Simulation summary

When LaBa$_{3}$O$_{4}$ (Pmn2$_{1}$, orthorhombic) is calculated with r²SCAN, the O 2p PDOS per atom integrated over occupied states is 5.1 and the centre of gravity of the occupied O 2p states with respect to the top of the valence band is -3.91 eV.
We ran r²SCAN on La2NiSi (R3m) and found that its Si 3p PDOS per atom integrated over occupied states is 3.0 and its E$_{F}$-referenced center of mass of the occupied Si 3p partial DOS is -2.49 eV.
When PuAuKSe$_{3}$ (Cmcm, orthorhombic) is calculated with r2SCAN+rVV10, the K 3p PDOS per atom integrated over occupied states is 6.0, the centre of gravity of the occupied K 3p states with respect to the top of the valence band is -13.83 eV, the Au 5d PDOS per atom integrated over occupied states is 9.5, the centre of gravity of the occupied Au 5d states with respect to the top of the valence band is -3.93 eV, the Pu 6d PDOS per atom integrated over occupied states is 2.5 and the Pu 5f PDOS per atom integrated over occupied states is 5.2.
When PaU2S6 (Immm) is calculated with r²SCAN, the S 3p PDOS per atom integrated over occupied states is 4.4 and the E$_{F}$-referenced center of mass of the occupied S 3p partial DOS is -3.58 eV.
We ran r2SCAN+U on perovskite NiSmO$_{3}$ (Pnma, orthorhombic) and found that its Sm 5d PDOS per atom integrated over occupied states is 1.2, its centre of gravity of the occupied Sm 5d states with respect to the top of the valence band is -3.40 eV, its Ni 3d PDOS per atom integrated over occupied states is 8.1, its centre of gravity of the occupied Ni 3d states with respect to the top of the valence band is -3.76 eV, its O 2p PDOS per atom integrated over occupied states is 4.9 and its centre of gravity of the occupied O 2p states with respect to the top of the valence band is -2.94 eV.
When AuCu3-type Pd$_{3}$Yb is calculated with r²SCAN, the Yb 5d PDOS per atom integrated over occupied states is 2.0, the E$_{F}$-referenced center of mass of the occupied Yb 5d partial DOS is -2.75 eV, the Yb 4f PDOS per atom integrated over occupied states is 13.4, the E$_{F}$-referenced center of mass of the occupied Yb 4f partial DOS is -1.29 eV, the Pd 4d PDOS per atom integrated over occupied states is 9.4 and the E$_{F}$-referenced center of mass of the occupied Pd 4d partial DOS is -2.42 eV.
When Ca$_{8}$P$_{2}$N$_{3}$ (C2/m, monoclinic) is calculated with r²SCAN, the P 3p PDOS per atom integrated over occupied states is 4.9, the centre of gravity of the occupied P 3p states with respect to the top of the valence band is -2.11 eV, the N 2p PDOS per atom integrated over occupied states is 4.9 and the centre of gravity of the occupied N 2p states with respect to the top of the valence band is -2.19 eV.
When CoPd3Pt4 (I4/mmm) is calculated with r²SCAN, the Co 3d PDOS per atom integrated over occupied states is 7.5, the E$_{F}$-referenced center of mass of the occupied Co 3d partial DOS is -2.82 eV, the Pd 4d PDOS per atom integrated over occupied states is 9.2, the E$_{F}$-referenced center of mass of the occupied Pd 4d partial DOS is -2.96 eV, the Pt 5d PDOS per atom integrated over occupied states is 9.0 and the E$_{F}$-referenced center of mass of the occupied Pt 5d partial DOS is -3.24 eV.
When Ca$_{6}$N$_{3}$Se (P2$_{1}$/m, monoclinic) is calculated with r²SCAN, the N 2p PDOS per atom integrated over occupied states is 4.9, the centre of gravity of the occupied N 2p states with respect to the top of the valence band is -1.90 eV, the Se 4p PDOS per atom integrated over occupied states is 5.4 and the centre of gravity of the occupied Se 4p states with respect to the top of the valence band is -3.41 eV.
We ran r2SCAN+U+rVV10 on K2Hg2NiBr8 (C2/m) and found that its K 3p PDOS per atom integrated over occupied states is 6.0, its centre of gravity of the occupied K 3p states with respect to the top of the valence band is -12.48 eV, its Hg 5d PDOS per atom integrated over occupied states is 9.9, its centre of gravity of the occupied Hg 5d states with respect to the top of the valence band is -6.31 eV, its Ni 3d PDOS per atom integrated over occupied states is 8.3 and its centre of gravity of the occupied Ni 3d states with respect to the top of the valence band is -3.77 eV.
We ran r²SCAN on In$_{3}$FeLa$_{3}$Ge$_{2}$ (P$\bar{6}$2m, hexagonal) and found that its Ge 4p PDOS per atom integrated over occupied states is 2.8 and its E$_{F}$-referenced center of mass of the occupied Ge 4p partial DOS is -2.15 eV.
When AmRb$_{2}$O$_{3}$ (C2/m, monoclinic) is calculated with r²SCAN, the O 2p PDOS per atom integrated over occupied states is 4.9 and the centre of gravity of the occupied O 2p states with respect to the top of the valence band is -2.60 eV.